DFT results

We ran r²SCAN + T-matrix and Boltzmann transport on an interstitial B atom in beta-SiC (q = +3, without phonon-carrier scattering) (remark: this method missed its lab check on dopants that give free carriers; the defect's scattering is probably a little low; may not be converged in the phonon mesh) and found that its lattice heat conductivity for 1 × 10¹⁷ defects per cubic centimetre at 300 K is 505 W m⁻¹ K⁻¹, its κ_L at 300 K with 1 × 10¹⁸ defects/cm³ is 500 W m⁻¹ K⁻¹, its phononic thermal conductivity at 300 K with 1 × 10¹⁹ defects per cubic centimetre is 464 W m⁻¹ K⁻¹, its lattice thermal conductivity at 300 K for a defect concentration of 1 × 10²⁰ cm⁻³ is 342 W m⁻¹ K⁻¹ and its κ_ph (T = 300 K, n_def = 1 × 10²¹ cm⁻³) is 205 W m⁻¹ K⁻¹.
We ran PBEsol (partly with r²SCAN force constants) + T-matrix and Boltzmann transport on Au on Al's site in α-Al2O3 (R-3c) (charge +2, no free-carrier scattering, averaged over directions) (remark: the same calculation in r2SCAN missed its lab check on dopants that give free carriers; the defect's scattering is probably a little low; may not be converged in the phonon mesh) and found that its lattice heat conductivity for 1 × 10¹⁷ defects per cubic centimetre at 300 K is 36.4 W m⁻¹ K⁻¹, its κ_L at 300 K with 1 × 10¹⁸ defects/cm³ is 36.1 W m⁻¹ K⁻¹, its phononic thermal conductivity at 300 K with 1 × 10¹⁹ defects per cubic centimetre is 33.6 W m⁻¹ K⁻¹, its lattice thermal conductivity at 300 K for a defect concentration of 1 × 10²⁰ cm⁻³ is 23.3 W m⁻¹ K⁻¹ and its κ_ph (T = 300 K, n_def = 1 × 10²¹ cm⁻³) is 9.68 W m⁻¹ K⁻¹.